{"formula": "Sr2PbSnO6", "sg": "P2_1/c", "case": "(010) surface plane, 11.8 Å slab", "xc": "PBEsol+D3(BJ)", "calculated direct band gap [eV]": 0.925}
{"formula": "Mg4In3", "sg": "P6_3/m", "xc": "r²SCAN", "density of states N(E) averaged over approximately E_F ± 0.4 eV [states/eV per atom]": 0.377}
{"formula": "Ba2TiSnO6", "sg": "Fm-3m", "xc": "r2SCAN+SOC", "mean atomic volume [Å³ per atom]": 13.4}
{"formula": "ordered Zr0.5Ti0.5SeS", "sg": "P2/m", "xc": "r2SCAN+D3(BJ)", "length of lattice vector a [Å]": 6.248, "length of lattice vector b [Å]": 3.609, "c [Å]": 11.86, "D_calc [g cm⁻³]": 4.486, "mean nearest-neighbour distance [Å]": 2.501, "angle between the a and c axes of the conventional cell [deg]": 90.11}
{"formula": "Zr3C2O", "sg": "C2/m", "case": "(010) surface plane, 4.9 Å slab", "xc": "AM05", "density of states N(E) averaged over approximately E_F ± 0.2 eV [states/eV per atom]": 0.301}
{"formula": "Co2In3", "sg": "P-3m1", "case": "neutral V_{In} center (11-fold site), In-rich case, periodic cell with 30 atoms", "xc": "HSE06", "remark": "doubtful: it includes the strain energy of another functional's geometry", "E_f [eV]": -1.17}
{"formula": "CaF2-type platinum dialuminide", "case": "Zn_{Pt} center, x_Zn = 6.25%", "xc": "SOGGA11", "density of states N(E) averaged over approximately E_F ± 0.4 eV [states/eV per atom]": 0.374}
{"formula": "Nb2MnSi2", "sg": "P4/mbm", "case": "(100) surface plane, 6.3 Å slab", "xc": "MACE-MPA-0 (machine-learned potential)", "remark": "not the ground state", "surface energy γ [J/m2]": 2.15}
{"formula": "Sc4Au2CuGa", "sg": "R-3m", "case": "(11-20) surface, 7.0 Å film", "xc": "HSE06", "calculated energy band gap [eV]": 0.00}
{"formula": "zirconium diiodide (ZrI2)", "case": "two-dimensional structure", "xc": "r²SCAN", "calculated largest energy gap near the Fermi level [eV]": 0.562, "calculated highest occupied to lowest unoccupied eigenvalue gap [eV]": 0.562}
{"formula": "HfZr6N7", "sg": "C2/m", "case": "neutral V_{N} center (site 2 of 4), 28-atom cell, μ_i = μ_i(pure element)", "xc": "PET-OMAD-S (machine-learned potential)", "E_f [eV]": 3.30}
{"formula": "CoAl11", "sg": "P-3m1", "case": "neutral B_{i} center, 48 atoms per supercell", "xc": "HSE06", "remark": "doubtful", "net spin magnetic moment per cell [Bohr magnetons]": 5.157}
{"formula": "Ca2MgPd2", "sg": "Immm", "xc": "mBEEF", "remark": "doubtful: it includes the strain energy of another functional's geometry", "ΔH_f [eV per atom]": -0.72}
{"formula": "Li3VO4", "sg": "P2/c", "xc": "LAK", "electron band mass [m₀]": 3.30}
{"formula": "TaV2N", "sg": "C2/m", "case": "(001) surface plane, 11.3 Å slab", "xc": "PBEsol", "mean nearest-neighbour distance [Å]": 1.966, "geometric slab thickness excluding atomic radii [Å]": 10.24, "shortest interatomic distance [Å]": 1.826}
{"formula": "La3PdGe3", "sg": "Imm2", "case": "(100) surface plane, 10.6 Å slab", "xc": "PBEsol", "density of states N(E) averaged over approximately E_F ± 0.2 eV [states/eV per atom]": 0.769}
{"formula": "ScIn4GaN6", "sg": "P3", "case": "Ge_{In} center (site 1 of 2), substituted fraction x = 1/12", "xc": "r²SCAN", "length of lattice vector a [Å]": 6.001, "c [Å]": 5.548, "average bond length at the dopant site (4 nearest neighbors) [Å]": 1.900, "change in cell volume per atom [%]": -1.345}
{"formula": "ordered GeS0.5Te0.5", "sg": "P2_1/m", "case": "(100) surface plane, 11.5 Å slab", "xc": "HSE06", "mean nearest-neighbour distance [Å]": 2.528, "geometric slab thickness excluding atomic radii [Å]": 9.160, "shortest interatomic distance [Å]": 2.349}
{"formula": "TiTaWAl", "sg": "P4mm", "case": "(110) surface, 9.2 Å film", "xc": "r2SCAN+SOC", "surface energy γ [J/m2]": 2.46}
{"formula": "ordered CsCuS0.5Se0.5", "sg": "Amm2", "xc": "PBEsol", "shear modulus (VRH average) [GPa]": 6.59, "aggregate Young's modulus Y (VRH) [GPa]": 17.51, "Poisson's ratio (Hill)": 0.329, "longitudinal sound velocity v_l (polycrystalline) [km/s]": 2.505, "isotropic aggregate V_S [km/s]": 1.266}
{"formula": "In2GaAs3", "sg": "Pm", "case": "neutral In_{Ga} center (site 1 of 2), 24-atom cell, μ_i = μ_i(pure element)", "xc": "HSE06", "remark": "doubtful: it includes the strain energy of another functional's geometry", "E_f [eV]": 0.19}
{"formula": "LaRhNiSi2", "sg": "I-4m2", "xc": "PBEsol", "ΔH_f [eV per atom]": -0.91}
{"formula": "ordered Ag2BiSbTe0.5Se3.5", "sg": "P2/m", "case": "large pair separation", "xc": "r²SCAN", "defect–defect interaction energy (negative if attractive) [eV]": 0.024}
{"formula": "Cu2MoSe4", "sg": "P-42m", "case": "two-dimensional structure, thickness 1 layer", "xc": "r2SCAN+rVV10", "ionization potential [eV]": 5.45}
{"formula": "CuPt3Co4O8", "sg": "R-3m", "xc": "PBEsol", "ΔH_f [eV per atom]": -0.94}
{"formula": "Cs3BAs2", "sg": "C2/c", "case": "(110) surface plane, 20.2 Å slab", "xc": "HSE06", "electron affinity (EA) [eV]": 1.07}
{"formula": "Ba2BiNbO6", "sg": "C2/m", "case": "(010) surface, 9.0 Å film", "xc": "LDA", "remark": "doubtful: it includes the strain energy of another functional's geometry", "surface energy γ [J/m2]": 1.15}
{"formula": "Zr3Fe", "sg": "P4/mmm", "case": "Zn_{Fe} center, substituted fraction x = 1/8", "xc": "LDA", "remark": "doubtful: it includes the strain energy of another functional's geometry", "substitution energy E_sub [eV]": -0.26}
{"formula": "ordered Hg0.5Zn0.5Se", "sg": "Pna2_1", "case": "(100) surface plane, 10.7 Å slab", "xc": "r²SCAN", "calculated energy band gap [eV]": 1.20}
{"formula": "ordered MoSSe0.5Te0.5", "sg": "C2/m", "case": "two-dimensional structure, 3-layer-thick film", "xc": "TASK", "remark": "doubtful", "electron affinity (EA) [eV]": 3.38}
{"formula": "perovskite LaZrNO2", "case": "neutral O_{i} center, 40-atom cell, μ_i = μ_i(pure element)", "xc": "HSE06", "E_f [eV]": -0.97}
{"formula": "K2NaInBr4", "sg": "P2/m", "case": "Mg substituting for Na, 1 in 4", "xc": "r2SCAN+rVV10", "net spin magnetic moment per cell [Bohr magnetons]": 1, "maximum spin magnetic moment on a single atom [Bohr magnetons]": 0.078}